According to LDA, SrPd2Al (P6_3/mmc, no. 194) has a DOS near E_F (about ±0.2 eV) of 0.435 states/eV per atom.
At the HISS level, WNbFe (Imma, no. 74) shows a DOS near E_F (about ±0.2 eV) of 0.394 states/eV per atom, a spin polarization near E_F of -1.66 % and a largest atomic spin magnetic moment of 2.717 μ_B.
At the AM05 level, IrRh3 (Pm-3m, no. 221) shows a DOS near E_F (about ±0.2 eV) of 1.220 states/eV per atom and a mean carrier speed at the Fermi energy of 5.043 10⁵ m/s.
According to LDA, ZrTiSi (I4/mmm, no. 139) has a DOS near E_F (about ±0.2 eV) of 0.932 states/eV per atom.
At the PBEsol level, ZnAgIn (P4/nmm, no. 129) shows a DOS near E_F (about ±0.2 eV) of 0.248 states/eV per atom, a direction-averaged Drude plasma frequency of 7.288 eV, a basal-plane Drude plasma energy ħω_p of 7.726 eV, a ħω_p,c of 6.320 eV, an orientation-averaged ρλ product of 11.29 10⁻¹⁶ Ω m² and an in-plane ρλ product of 10.06 10⁻¹⁶ Ω m².
According to AM05, Ba2CuSi (R3m, no. 160) has a DOS near E_F (about ±0.2 eV) of 0.770 states/eV per atom and a mean carrier speed at the Fermi energy of 2.964 10⁵ m/s.
According to PBEsol, PbCrF6 (R-3, no. 148) (on the lattice of PbMoF6) has a DOS near E_F (about ±0.2 eV) of 0.995 states/eV per atom and a spin polarization near E_F of 100 %.
According to WC, Ta4Mo (R-3m, no. 166) has a DOS near E_F (about ±0.2 eV) of 1.095 states/eV per atom.
According to r2SCAN, CaZnSn (P6_3/mmc, no. 194) has a DOS near E_F (about ±0.2 eV) of 0.170 states/eV per atom, a direction-averaged Drude plasma frequency of 1.506 eV, a basal-plane Drude plasma energy ħω_p of 1.786 eV, a ħω_p,c of 0.647 eV, an orientation-averaged ρλ product of 131.1 10⁻¹⁶ Ω m² and an in-plane ρλ product of 96.32 10⁻¹⁶ Ω m².
At the v2-sregTM level, ordered Si0.5Ge0.125Sn0.375 (Cm, no. 8) (-2% uniaxial strain along [100]) shows a DOS near E_F (about ±0.2 eV) of 0.026 states/eV per atom.
At the HSE06 level, Zr2Ti2Ru (R-3m, no. 166) shows a DOS near E_F (about ±0.2 eV) of 0.386 states/eV per atom.
At the AM05 level, BaAu2Sn2 (I4/mmm) (+4.5% shear strain between [110] and [001]) (remark: doubtful: it relaxed to a cell whose proportions differ from the given one's by over 8%) shows a DOS near E_F (about ±0.2 eV) of 0.477 states/eV per atom, a ΔE vs. the undeformed cell of 4.969 meV atom⁻¹ and a shear stress of 1.333 GPa.
At the LDA+SOC level, BaAg2Si2 (I4/mmm, no. 139) shows a DOS near E_F (about ±0.2 eV) of 0.369 states/eV per atom.
At the rSCAN level, TaCo2As2 (P-3m1, no. 164) shows a DOS near E_F (about ±0.2 eV) of 0.596 states/eV per atom.
According to r2SCAN, ordered ScTe0.5Se1.5 (P-4m2, no. 115) (on the lattice of Y2TeSe3) has a DOS near E_F (about ±0.2 eV) of 0.236 states/eV per atom.
According to BEEF-vdW, Nb2MoZn (P4/mmm) (-2.25% uniaxial strain along [110]) has a DOS near E_F (about ±0.2 eV) of 0.503 states/eV per atom, a ΔE vs. the undeformed cell of 5.436 meV atom⁻¹ and a uniaxial stress σ (positive in tension) of -4.612 GPa.
According to HSE06, BaCuAs2 (Cmcm, no. 63) (on the lattice of BaPdAs2) has a DOS near E_F (about ±0.2 eV) of 0.213 states/eV per atom.
According to PBEsol, IrPt (I41/amd) has a DOS near E_F (about ±0.2 eV) of 1.145 states/eV per atom, a mean carrier speed at the Fermi energy of 4.481 10⁵ m/s, a direction-averaged Drude plasma frequency of 7.369 eV, a basal-plane Drude plasma energy ħω_p of 8.074 eV, a ħω_p,c of 5.702 eV and an orientation-averaged ρλ product of 5.449 10⁻¹⁶ Ω m².
According to optB88-vdW, LaYPdZn (Amm2, no. 38) has a DOS near E_F (about ±0.2 eV) of 1.037 states/eV per atom and a mean carrier speed at the Fermi energy of 2.664 10⁵ m/s.
At the LDA level, V3Cr (P4/mmm, no. 123) shows a DOS near E_F (about ±0.2 eV) of 1.355 states/eV per atom and a mean carrier speed at the Fermi energy of 3.862 10⁵ m/s.
According to r2SCAN+rVV10, ordered Sn0.25Si0.75 (P-6m2, no. 187) (on the lattice of GeSi3) has a DOS near E_F (about ±0.2 eV) of 0.116 states/eV per atom.
According to r2SCAN, Hf2RuN3 (Immm, no. 71) has a DOS near E_F (about ±0.2 eV) of 0.229 states/eV per atom.
At the HSE06 level, SrLaAg2Ga2 (P-3m1, no. 164) shows a DOS near E_F (about ±0.2 eV) of 0.667 states/eV per atom, a Voigt–Reuss–Hill shear modulus of 18.69 GPa, a polycrystalline Young's modulus (Hill) of 49.22 GPa, an elastic modulus C11 of 87.35 GPa, an elastic modulus C12 of 45.12 GPa and an elastic modulus C13 of 26.60 GPa.
At the LAK level, TiNi2Si2 (P4/mbm, no. 127) (on the lattice of MoNi2Si2) shows a DOS near E_F (about ±0.2 eV) of 0.519 states/eV per atom and a spin polarization near E_F of -5.11 %.